First-principles data

| Formula | Case | Functional | Remark | Result |
|---|---|---|---|---|
| transition state for diffusion of Cl into the Si-terminated C49-TiSi2(021) surface | axes a < c < b, 1.2 Cl atoms/nm², between its most stable site up to 2.37 Å deep and that 2.37 to 4.73 Å deep | rev-vdW-DF2 | the real surface would probably be partly covered by its own adatoms; the saddle leads to a state with a displaced host atom | Δr_max (host atoms) 1.20 Å; host strain energy E_strain 4.75 eV |
| interstitial H atom beneath the Mo(100) surface | the most weakly bound atom of an adsorbed layer of 15.1 H atoms/nm² (12 per cell), with the others left on the surface, most stable site 2.15 to 4.3 Å deep | rev-vdW-DF2 | - | largest shift in a host atom's position caused by all hydrogen atoms in the cell 0.35 Å; elastic energy stored in the cell's host lattice by all its hydrogen atoms 1.00 eV |